First-principles data

Within r²SCAN, Rh₄Zn₃Sn in R-3m, rhombohedral is found to have an energy to release solid Zn of 0.93 eV per Zn atom and a mass of zinc liberated in step 1 relative to initial sample mass of 9.0 %.

Within r²SCAN, Ca2ZnP2 in Cmc21 is found to have an energy to release solid Zn of 0.67 eV per Zn atom and a mass of zinc liberated in step 1 relative to initial sample mass of 31.5 %.